Calculated properties

## an O vacancy near the interface of SiO2 on Si(110), 2.6 Å into the amorphous SiO2 from interface 1, total charge 0, reaction: Si-Si + H2 → Si-H + H-Si
DFT-HSE06 results
remark: one path at one site in one model; may include a change elsewhere in the stack; not checked against measurements
energy of the initial state with respect to the neutral site plus free H2: 0.11 eV
E_TS relative to neutral site + H2(g): 2.28 eV
FS energy referenced to the separated reactants, neutral site and gas-phase H2: -0.69 eV